Calculated properties

La2O12Se3 (R-3c) was studied in r2SCAN, where its clamped-ion dielectric permittivity ε(∞) equals 2.42, its ionic dielectric constant equals 4.14, its refractive index equals 1.56, its birefringence Δn equals 0.020, its reflectance in the transparent region below the gap equals 0.047 and its electronic polarizability equals 28.7 Å³ per formula unit.

KBiP2Se6 (P21) was studied in r²SCAN and r²SCAN+rVV10, where its clamped-ion dielectric permittivity ε(∞) equals 7.42, its ionic dielectric constant equals 12.9, its refractive index equals 2.72, its birefringence Δn equals 0.252, its reflectance in the transparent region below the gap equals 0.214 and its electronic polarizability equals 43.9 Å³ per formula unit.

OV (Pmmn) was studied in HSE06, where its clamped-ion dielectric permittivity ε(∞) equals 5.51, its refractive index equals 2.35, its birefringence Δn equals 0.112, its reflectance in the transparent region below the gap equals 0.162 and its electronic polarizability equals 2.87 Å³ per formula unit.

Within r²SCAN+U and HSE06, CrCu2FeO4 (P-3m1) is found to have a clamped-ion dielectric permittivity ε(∞) of 5.92, an ionic dielectric constant of 4.92, a refractive index of 2.43, a birefringence Δn of 0.231, a reflectance in the transparent region below the gap of 0.174 and an electronic polarizability of 13.3 Å³ per formula unit.